First-principles data

| Formula | Space group | System | Theory | Result |
|---|---|---|---|---|
| Ag3Cu3Sn2 | Pmm2 | -0.5% biaxial strain in the (100) plane | PBEsol | electronic density of states near the Fermi level (within about 0.2 eV) 0.264 states/eV per atom; energy difference ΔE with respect to the unstrained lattice 0.320 meV atom⁻¹; average in-plane stress (tensile positive) -0.633 GPa |
| AlGa2GdO6 | No. 146 | uniaxially strained by -1.5% along [0001] | PBEsol | highest spin moment of any atom 6.780 Bohr magnetons; energy difference ΔE with respect to the unstrained lattice 1.778 meV atom⁻¹; longitudinal stress in uniaxial tension (+) or compression (−) -3.354 GPa |